Simulation summary

Q: What does RPBE//rev-vdW-DF2 give for CH2CCCCH2 on a ScSi(010) surface terminated by both Sc and Si atoms (indexed with c < a < b) (remark: the same calculation in rev-vdW-DF2 missed its lab check on binding energies)?
A: The adsorption free energy in the harmonic approximation at 200 °C and 10 Pa is -0.86 eV, the adsorption free energy in the harmonic approximation at 300 °C and 10 Pa is -0.58 eV and the adsorption free energy in the harmonic approximation at 400 °C and 10 Pa is -0.30 eV.

Q: What does rev-vdW-DF2 give for SiBr3Cl adsorbed on Si-terminated TaSi2(10-12) (remark: this method missed its lab check on binding energies)?
A: The adsorption free energy in the harmonic approximation at 200 °C and 10 Pa is 0.80 eV, the adsorption free energy in the harmonic approximation at 300 °C and 10 Pa is 1.06 eV and the adsorption free energy in the harmonic approximation at 400 °C and 10 Pa is 1.32 eV.